Task: estimate the r2SCAN result for CaZnSn$_3$O$_8$ in P6$_3$mc.
Answer: net magnetic moment μ 0.00 μB per atom

Task: estimate the r2SCAN result for LiNb$_5$C$_4$O$_2$ in P$\bar{3}$m1.
Answer: net magnetic moment μ 0.00 μB per atom

Task: estimate the r2SCAN result for CaMg3Al2Te7 in P1.
Answer: net magnetic moment μ 0.00 μB per atom

Q: What does r2SCAN+rVV10 give for NdScTe6 in Pm (remark: 4f moments left out)?
A: The net magnetic moment μ is 0.00 μB per atom.

Task: estimate the r2SCAN+U result for chromium(II) fluoride in Pbcn.
Answer: net magnetic moment μ 1.33 μB per atom

Task: estimate the PBEsol result for BeAlSiO3N in P21/m.
Answer: net magnetic moment μ 0.00 μB per atom

Q: What does r2SCAN give for C11b molybdenum disilicide?
A: The net magnetic moment μ is 0.00 μB per atom.

Task: estimate the r2SCAN result for Hf$_8$C$_4$N$_3$ in C2/m.
Answer: net magnetic moment μ 0.00 μB per atom

Q: What does r2SCANh give for MgTiMoO$_6$ in P3?
A: The net magnetic moment μ is 0.00 μB per atom.

Q: What does r2SCAN give for CuSc$_4$N$_4$ in I4/mmm?
A: The net magnetic moment μ is 0.00 μB per atom.

Q: What does r2SCAN+rVV10 give for AgCd2InS4 in I-4?
A: The net magnetic moment μ is 0.00 μB per atom.

Task: estimate the r2SCAN result for antiperovskite tetramanganese nitride.
Answer: net magnetic moment μ 1.16 μB per atom
Experiment gives it a saturation moment per atom of 0.24 μB (net moment per unit cell of Mn4N).

Task: estimate the r2SCAN result for ordered AuCd$_{0.75}$Zn$_{0.25}$ in P$\bar{3}$m1.
Answer: net magnetic moment μ 0.00 μB per atom

Task: estimate the optB88-vdW result for BiInTe in Pnma.
Answer: net magnetic moment μ 0.00 μB per atom

Task: estimate the r2SCAN result for AlGe$_2$P in R3m.
Answer: net magnetic moment μ 0.00 μB per atom

Task: estimate the r2SCAN result for Sr2Ti2Ta3Fe4Sb5S2 in I-4m2.
Answer: net magnetic moment μ 0.00 μB per atom

Task: estimate the r2SCAN+rVV10 result for BaIn2Te4 in Cccm.
Answer: net magnetic moment μ 0.00 μB per atom

Task: estimate the HSEsol result for BaHfN$_2$ in P4/nmm.
Answer: net magnetic moment μ 0.00 μB per atom

Task: estimate the r2SCAN result for LuBi$_3$O$_6$ in P1.
Answer: net magnetic moment μ 0.00 μB per atom

Task: estimate the r2SCAN+rVV10 result for RuRh$_3$AgP$_{12}$ in R$\bar{3}$.
Answer: net magnetic moment μ 0.00 μB per atom

Task: estimate the r2SCAN result for Ho$_2$NiB$_{10}$ in Pbam (remark: 4f moments left out).
Answer: net magnetic moment μ 0.00 μB per atom

Task: estimate the r2SCAN+rVV10 result for cesium hexabromotantalate(V) in R$\bar{3}$.
Answer: net magnetic moment μ 0.00 μB per atom

Q: What does r2SCAN give for ZnGa$_{12}$As$_2$Se$_{13}$ in Cm?
A: The net magnetic moment μ is 0.00 μB per atom.

Task: estimate the r2SCAN+rVV10 result for Ag$_3$Au$_2$Sb in P$\bar{6}$2m.
Answer: net magnetic moment μ 0.00 μB per atom

Task: estimate the r2SCAN+rVV10 result for Sr$_{15}$LaBi$_{12}$Br$_4$ in Im$\bar{3}$m.
Answer: net magnetic moment μ 0.00 μB per atom

Q: What does r2SCAN give for Gd2FeOsB4 in P21/m?
A: The net magnetic moment μ is 1.52 μB per atom.

Task: estimate the r2SCAN result for Hf$_3$TaN$_2$ in P$\bar{3}$m1.
Answer: net magnetic moment μ 0.00 μB per atom

Q: What does r2SCAN give for Ga$_2$TaNb$_3$O$_{12}$ in Cmm2?
A: The net magnetic moment μ is 0.00 μB per atom.

Task: estimate the r2SCAN result for Hf$_2$IrPtSnBi in Pmm2.
Answer: net magnetic moment μ 0.00 μB per atom

Task: estimate the r2SCAN result for ZnTa2O6 in P42/mnm.
Answer: net magnetic moment μ 0.00 μB per atom

Q: What does r2SCAN give for PdPo$_7$O$_{16}$ in C2?
A: The net magnetic moment μ is 0.00 μB per atom.

Task: estimate the HSE06 result for PbCu$_9$Cd$_3$Sb$_3$S$_{13}$ in R3.
Answer: net magnetic moment μ 0.00 μB per atom